DFT results

According to r²SCAN+rVV10, reconstructed SrO-terminated tetragonal SrTiO3(001) after hydroxylation, with bridging OH on two Sr and lattice OH, in which 6.6 OH per nm² have been replaced by Cl (A = 1.21 nm² per surface cell) (remark: a rebuilt layer, which a real surface needn't reach; from a provisional projection) has a pre-modification mean ICOHP of the back bonds to O that survive, at surface Sr that becomes bonded to 3 added Cl of -0.68 eV and a final-state average ICOHP of the unbroken back bonds to O of surface Sr atoms having 3 added Cl neighbours of -0.69 eV.